Calculated properties

## open-framework Si (Si24) (space group Cmcm, orthorhombic), (001) facet, 6.4 Å film, hydrogen-capped
GGA-PBE results
slab thickness between the outermost non-H nuclei: 3.954 Å
shortest distance between non-H atoms: 2.347 Å

## Cu2Al3(0001) surface (space group P-3m1, trigonal), 20.0 Å film
EAM (force field) results
surface formation energy: 1.0 J m-2

## Al3N2P (space group P3m1, trigonal), neutral aluminum vacancy (site 3 of 6), 36-atom cell
r2SCAN meta-GGA results
average outward displacement of the defect's nearest neighbors: 0.474 Å
maximum atomic displacement in the host lattice: 0.483 Å

## CdSnS3 (space group R-3, rhombohedral)
MACE-MPA-0 (machine-learned potential) results
elastic stiffness coefficient c44: 7.99 GPa
ν (Hill average): 0.389
polycrystalline longitudinal sound velocity: 4.141 km/s
polycrystalline transverse sound velocity: 1.766 km/s
elastic Debye temperature θD: 209.9 K

## monoclinic CoGe (space group C2/m), (010) surface, 9.3 Å film
DFT-LDA results
density of electronic states g(E) within roughly 0.2 eV on either side of the Fermi level: 0.815 states/eV per atom

## VOBr (space group Pmmn, orthorhombic), 2D sheet, 1 layer
r2SCAN+rVV10 results
remark: doubtful: it includes the strain energy of another functional's geometry
formation energy: -2.1 eV atom⁻¹

## delta1-MoN(11-20) surface, 7.1 Å film
DFT-LDA results
workfunction: 4.5 eV
experiment: MoN (phase not stated): work function 5.33 eV (capacitor top electrode material)

## CV2 (space group P-3m1, trigonal)
GGA-PBEsol results
cell parameter a: 2.868 Å
c lattice constant: 4.487 Å
density: 5.917 g cm⁻³
mean NN distance: 2.011 Å
smallest interatomic separation: 2.011 Å
experiment: a = 2.906, c = 4.597 Å (Mo2C type, pseudohexagonal), density 5.75 g/cm³ (Mo2C type, x-ray)

## Sn3SiS8, antimony substitutional on tin (site 2 of 2) in a sheet, 1 in 6
PET-OMat-S (machine-learned potential) results
substitution energy: 0.9 eV

## PtSeTe(11-20) surface (space group P3m1, trigonal), 9.8 Å film
GGA-PBE results
workfunction: 5.0 eV

## In3Se2S (space group Cm)
PBE+D3(BJ) results
electron effective mass m*: 0.09 m_0

## rocksalt PbSe(001) surface (space group Fm-3m, cubic), 6.2 Å film
GGA-PBE results
ionization potential (IP): 4.5 eV

## CaCd2Sb2(10-11) surface (space group P-3m1, trigonal), 14.2 Å film
HSE06@PBE results
computed band gap: 1.0 eV

## CdZn4Se5 (space group R3m), (11-20) surface, 8.1 Å film
DFT-LDA results
remark: doubtful: it includes the strain energy of another functional's geometry
surface formation energy: 0.5 J m-2

## Ga2O3 (space group P-1), neutral O vacancy (site 3 of 3), 30-atom cell, Ga-rich
MACE-MPA-0+D3(BJ) (machine-learned potential) results
E_f: 1.4 eV

## Ge2Si(11-20) surface (space group P3m1, trigonal), 5.9 Å film, hydrogen-capped
HSE06@PBE results
computed Eg^dir: 2.138 eV